| crystal | symmetry | case | theory | remark | average distance from the Hf site to its 4 nearest neighbors [Å] |
|---|---|---|---|---|---|
| HfNbN₂ | P3m1 | - | DFT-PBE | doubtful | 2.087 |
| Sc2HfSiO7 | Cm | - | DFT-PBEsol | - | 1.953 |
| GeHfO4 | P21 | - | DFT-PBE | - | 1.934 |
| GeHf₃O₈ | C2 | - | DFT-PBE | - | 1.942 |
| HfGeSiN₄ | Pm | - | DFT-PBE | - | 2.021 |
| Zr₃HfO₈ | I4̄2m | using the Zr₃GeO₈ cell parameters | DFT-PBE | doubtful | 2.052 |
| Hf₂SnO₆ | C2 | - | DFT-PBEsol | - | 1.930 |
| In₂Hf₂O₇ | C2/m | - | DFT-PBEsol | - | 1.964 |
| HfSi₅Ge₆ | C2 | - | DFT-PBEsol | - | 2.609 |